Calculated properties

Q: What does PBE give for Heusler Co2MnGa (Fm-3m) (+1.5% uniaxial strain along [110], other dimensions held)?
A: The mean distance to the nearest neighbour is 2.475 Å, the shortest distance from Ga to its first shell of neighbours is 2.476 Å and the longest distance from Ga to its first shell of neighbours is 2.499 Å.

Task: estimate the PBE result for InMnO3 (P6_3/mmc) (cell parameters taken from InCoO3).
Answer: mean distance to the nearest neighbour 1.980 Å and mean distance from the Mn site to its 5 nearest neighbours 1.925 Å

Q: What does PBE give for CuCo3 (P-6m2) ([1-100]–[0001] shear strain: +3.38%)?
A: The mean distance to the nearest neighbour is 2.452 Å, the shortest distance from Cu to its first shell of neighbours is 2.499 Å and the longest distance from Cu to its first shell of neighbours is 2.634 Å.

Q: What does PBE give for a sheet of MoReS4 (ε_biax = +4% in plane)?
A: The mean distance to the nearest neighbour is 2.404 Å, the height between the outermost atoms is 3.054 Å, the shortest distance from S to its first shell of neighbours is 2.395 Å and the longest distance from S to its first shell of neighbours is 2.479 Å.

Q: What does PBEsol give for TiSiO4 (F-43m) (cell parameters taken from SnSiO4)?
A: The mean distance to the nearest neighbour is 1.699 Å and the mean distance from the Ti site to its 4 nearest neighbours is 1.852 Å.

Task: estimate the PBE+D3(BJ) result for 1T-PtSe2 ([0001] axis strained by +2%, remaining dimensions unchanged).
Answer: mean distance to the nearest neighbour 2.529 Å, shortest distance from Se to its first shell of neighbours 2.529 Å and longest distance from Se to its first shell of neighbours 2.529 Å

Task: estimate the rev-vdW-DF2 result for ordered W0.25Mo0.75O3 (Pm) ([100] axis strained by +2.4%, remaining dimensions unchanged).
Answer: mean distance to the nearest neighbour 1.777 Å, shortest distance from W to its first shell of neighbours 1.712 Å and longest distance from W to its first shell of neighbours 2.175 Å

Task: estimate the LDA result for Pt8Ge3Si5 (Pm) (+1.5% shear strain between [010] and [100]).
Answer: mean distance to the nearest neighbour 2.417 Å, shortest distance from Ge to its first shell of neighbours 2.478 Å and longest distance from Ge to its first shell of neighbours 2.931 Å

Task: estimate the PBEsol result for a sheet of Ti2S3Se.
Answer: mean distance to the nearest neighbour 2.414 Å, height between the outermost atoms 3.013 Å, lattice constant a 3.378 Å, lattice constant b 5.857 Å and mean distance from the Ti site to its 6 nearest neighbours 2.435 Å

Task: estimate the PBE result for Au6SnSb (Pmm2) (cell parameters taken from Cu6SnSb).
Answer: mean distance to the nearest neighbour 2.702 Å and mean distance from the Au site to its 12 nearest neighbours 2.759 Å

Q: What does r2SCAN give for a sheet of NbS2I2?
A: The mean distance to the nearest neighbour is 2.488 Å, the height between the outermost atoms is 4.060 Å, the lattice constant a is 7.197 Å, the lattice constant b is 11.75 Å and the mean distance from the I site to its 2 nearest neighbours is 2.984 Å.

Q: What does r2SCAN give for AlBiO3 (Pm-3m) (cell parameters taken from TiBiO3)?
A: The mean distance to the nearest neighbour is 2.132 Å and the mean distance from the Al site to its 6 nearest neighbours is 1.969 Å.